thermal ALD of iridium films on Ir(211) from the β-diketonate precursor Ir(acac)(CO)$_2$ with H$_2$O as the second reactant (doses: 10 Pa for 2 s then 100 Pa for 10 s, with 5 s purges, acac: acetylacetonate) was studied in a mean-field microkinetic model on rev-vdW-DF2 (worse than guessing on published processes) (remark: this model missed its lab check; every site acts as a step edge in the model; the precursor already loosens a ligand as it lands; the model has no sink for the precursor's carbon, so any that stays limits growth; self-limited growth), where its net Ir growth per cycle (200 °C) equals 3.9 atoms/nm², its net Ir growth per cycle (300 °C) equals 4.8 atoms/nm² and its net Ir growth per cycle (400 °C) equals 5.9 atoms/nm².